Q: What does r2SCAN+rVV10 give for LuTlTe2 (space group #166)?
A: The electron effective mass m_n* (density of states) is 2.3 m₀, the electron effective density of states (Nc) at room temperature is 8.6e+19 cm^-3, the splitting between the lowest and second-lowest conduction bands is 0.28 eV, the m_h is 0.22 m₀, the valence-band density-of-states effective mass is 0.22 m₀ and the effective density of states for holes at room temperature is 2.6e+18 cm^-3.

Task: estimate the DFT-r2SCAN result for Be3(AsO4)2 (space group C2/c).
Answer: effective electron mass at 17° to the [101] direction 0.53 m₀, m_e*[010] 0.56 m₀ and effective electron mass at 15° to the [10−1] direction 0.62 m₀

Q: What does DFT-r2SCAN give for Co4UB4 (space group #137)?
A: The absolute value of the nuclear quadrupole coupling constant of boron is 0.740 MHz and the highest-frequency B NQR line is 0.372 MHz.

Task: estimate the r2SCAN+U result for CoPO4·H2O (space group C2/c).
Answer: formation energy relative to the convex hull 8 meV per atom and mass density 3.29 g cm⁻³